## AuSc4AsTe2 (P2/m)
r2SCAN meta-GGA results
total DOS at the Fermi energy calculated with SOC: 0.63 per eV per atom

## Sn3Pd5 (Cmmm)
r2SCAN meta-GGA results
width of the energy range where the principal components of Re ε differ in sign: 0.00 eV
mean imaginary dielectric constant ε₂ due to interband transitions at wavelengths of 800 to 2500 nm: 27

## C2H5NaO6P2Zn (P21/c)
r2SCAN+rVV10 results
electron effective mass mn* (density of states): 0.71 m_e
effective density of states in the conduction band at 300 K: 1.5e+19 cm⁻³
energy offset of the second conduction band from the first: 0.18 eV
effective mass of a hole (m*h): 3.7 m_e
m*_DOS,h: 3.8 m_e
effective valence band density of states (300 K): 1.9e+20 cm⁻³

## Zn4Y8Ba5O21 (I4/m)
r2SCAN meta-GGA results
Vzz at the Zn nucleus: 3.78 ×10²¹ V/m²
Zn quadrupolar asymmetry parameter ηQ: 0.29
absolute value of eQV_zz/h at the zinc nucleus: 11.1 MHz
Zn NQR frequency ν_NQR (highest line): 3.29 MHz

## NbCs2SCl5 (I4mm)
r2SCAN+rVV10 results
bulk modulus B0: 16 GPa

## ordered Mg0.5Cd0.5S (C2/m)
r2SCAN meta-GGA results
bulk modulus B0: 64 GPa

## BaCa2Zn6 (P6/mmm)
r2SCAN meta-GGA results
unscreened Drude ħω_p: 4.90 eV
lowest principal unscreened plasma frequency: 4.72 eV
energy of the lowest plasmon mode: 10.27 eV
Q_LSP (−ε′/ε″) at 633 nm: 1.8
opaque-surface solar absorptance α_sol: 26 %
daylight transmittance of a 10 nm film: 48 %

## Np2Rb2Se5 (Cmce)
r2SCAN+rVV10 results
on-site magnetic moment m_Np: 3.14 Bohr magnetons

## Ag2Mg3La (P6/mmm)
r2SCAN meta-GGA results
La 5d projected DOS at the Fermi level (states/eV per La atom): 1.61
La 4f projected DOS at the Fermi level (states/eV per La atom): 0.15
Ag 4d projected DOS at the Fermi level (states/eV per Ag atom): 0.038

## Al4AgBa3 (Pmmn)
r2SCAN meta-GGA results
Ba 5d projected DOS at the Fermi level (states/eV per Ba atom): 0.27
Ag 4d projected DOS at the Fermi level (states/eV per Ag atom): 0.053
Al 3p projected DOS at the Fermi level (states/eV per Al atom): 0.39

## Co3Cr3Sb2O16 (P1)
r2SCAN+U shifted to the HSE06 gap results
long-wavelength refractive index: 2.43
electronic dielectric constant: 5.88
real part of the complex refractive index at 589 nm: 2.76
optical anisotropy Δn in the long-wavelength limit: 0.374
birefringence value (Δn) at λ = 589 nm: 0.678
E_onset (direct absorption, α = 1/μm): 2.19 eV

## Rh3TaLa2Ge4 (P-4m2)
r2SCAN meta-GGA results
absolute value of eQV_zz/h at the tantalum nucleus: 358 MHz
Ta NQR frequency ν_NQR (highest line): 76.7 MHz

## C5H4ClN2O2Rh (P21/c)
r2SCAN+rVV10 results
avg. Bader vol. (Rh): 17.4 Å^3
avg. Bader vol. (C): 10.8 Å^3
avg. Bader vol. (O): 19.5 Å^3
avg. Bader vol. (N): 11.5 Å^3
avg. Bader vol. (H): 5.5 Å^3
avg. Bader vol. (Cl): 31.1 Å^3

## Bi2CsS4 (P-1)
r2SCAN+rVV10 results
formation energy: -0.70 eV atom⁻¹

## CuRuZr2 (P4/mmm)
r2SCAN meta-GGA results
bulk modulus B0: 157 GPa

## RuW8 (I4/mmm)
r2SCAN meta-GGA results
real part of the dielectric constant at a wavelength of 633 nm: 1.2
imaginary dielectric function ε2(633 nm): 21